Computed values

When an O atom (bonded to 4 In; 3.08 Å from the defect) at interstitial H (charge +1; as a hydroxyl; nearest metals In at 2.6 Å, Ga at 2.7 Å, In at 2.7 Å, In at 2.8 Å and In at 2.8 Å) in amorphous multicomponent oxide with In, Ga and Zn cations in a mole ratio of 3:1:1 is calculated with DFT (r2SCAN) (remark: not checked against measurements; a learned potential made the glass; without the cell's charged background, about 0.2 eV higher per unit of positive charge; with the core hole its sign may differ), the initial-state oxygen 1s core-electron binding energy minus its mean value in the film without defects is 0.37 eV and the initial-state oxygen 1s core-electron binding energy minus that of the same atom without the defect is 0.08 eV.
When an O atom (bonded to 3 Ga; 3.16 Å from the defect) at an O vacancy holding one H (charge -1; as H on metal; the missing O was bonded to 3 Ga; nearest metals Ga at 1.8 Å, Ga at 1.8 Å, Ga at 2.6 Å, Ga at 3.4 Å and Ga at 3.5 Å) in amorphous In-Ga oxide (In:Ga = 1:5) is calculated with DFT (r2SCAN) (remark: not checked against measurements; a learned potential made the glass; metals trap two of the electrons, and in HSE06 such forms are almost never as stable as charge +1; includes a lasting rearrangement of the glass; without the cell's charged background, about 0.2 eV higher per unit of positive charge; with the core hole its sign may differ), the initial-state oxygen 1s core-electron binding energy minus its mean value in the film without defects is 0.67 eV and the initial-state oxygen 1s core-electron binding energy minus that of the same atom without the defect is 0.56 eV.
We ran DFT (r2SCAN) on an O atom (bonded to 2 In and 1 Ga; 1.98 Å from the defect) at interstitial H (charge +1; as a hydroxyl; nearest metals In at 2.6 Å, Ga at 2.7 Å, In at 2.7 Å, In at 3.3 Å and In at 3.4 Å) in amorphous multicomponent oxide with In, Ga and Zn cations in a mole ratio of 10:1:1 (remark: not checked against measurements; a learned potential made the glass; includes a lasting rearrangement of the glass; without the cell's charged background, about 0.2 eV higher per unit of positive charge; with the core hole its sign may differ) and found that its initial-state oxygen 1s core-electron binding energy minus its mean value in the film without defects is 0.39 eV and its initial-state oxygen 1s core-electron binding energy minus that of the same atom without the defect is 0.28 eV.
When an O atom (bonded to 1 In and 2 Ga; 3.31 Å from the defect) (the lower in shift of 2 such) at interstitial H (charge -1; as a hydroxyl; nearest metals Ga at 2.4 Å, Ga at 2.5 Å, In at 2.6 Å, Ga at 2.8 Å and In at 3.2 Å) in amorphous multicomponent oxide with In, Ga and Zn cations in a mole ratio of 2:3:1 is calculated with DFT (r2SCAN) (remark: not checked against measurements; a learned potential made the glass; the structure isn't a minimum in HSE06; metals trap two of the electrons, and in HSE06 such forms are almost never as stable as charge +1; without the cell's charged background, about 0.2 eV higher per unit of positive charge; with the core hole its sign may differ), the initial-state oxygen 1s core-electron binding energy minus its mean value in the film without defects is -0.26 eV and the initial-state oxygen 1s core-electron binding energy minus that of the same atom without the defect is -0.36 eV.
We ran DFT (r2SCAN) on an O atom (bonded to 2 In and 1 Zn; 3.17 Å from the defect) at an O vacancy (charge +2; the missing O was bonded to 1 In, 1 Ga and 1 Zn; nearest metals Ga at 2.4 Å, Zn at 2.6 Å, In at 2.6 Å, Ga at 2.8 Å and Ga at 2.9 Å) in amorphous multicomponent oxide with In, Ga and Zn cations in a mole ratio of 1:4:1 (remark: not checked against measurements; a learned potential made the glass; without the cell's charged background, about 0.2 eV higher per unit of positive charge; with the core hole its sign may differ) and found that its initial-state oxygen 1s core-electron binding energy minus its mean value in the film without defects is -0.06 eV and its initial-state oxygen 1s core-electron binding energy minus that of the same atom without the defect is 0.30 eV.
When an O atom (bonded to 1 In and 2 Ga; 3.26 Å from the defect) at interstitial H (charge -1; as a hydroxyl; nearest metals Ga at 2.5 Å, Ga at 2.6 Å, In at 2.9 Å, In at 3.1 Å and Ga at 3.3 Å) in amorphous oxide of In and Ga in the atomic ratio 1:2 is calculated with DFT (r2SCAN) (remark: not checked against measurements; a learned potential made the glass; it may ionize in a larger cell; metals trap two of the electrons, and in HSE06 such forms are almost never as stable as charge +1; without the cell's charged background, about 0.2 eV higher per unit of positive charge; with the core hole its sign may differ), the initial-state oxygen 1s core-electron binding energy minus its mean value in the film without defects is -0.42 eV and the initial-state oxygen 1s core-electron binding energy minus that of the same atom without the defect is -0.16 eV.